Calculated properties

We ran DFT-r2SCAN on PtCuAl3 (P3m1) ((0001) in-plane biaxial strain of +1%) and found that its volume is 15.6 Å^3/atom.

We ran DFT-PBE on CdHgZn2Te4 (Cm) (+2% uniaxial strain along [010]) and found that its volume is 33.2 Å^3/atom.

We ran DFT-PBEsol on In3GaN4 (C2/m) ((001) in-plane biaxial strain of +1.6%) and found that its volume is 12.1 Å^3/atom.

We ran Tersoff (force field) on CSi3 (P3m1) ((0001) in-plane biaxial strain of -1%) and found that its volume is 14.2 Å^3/atom.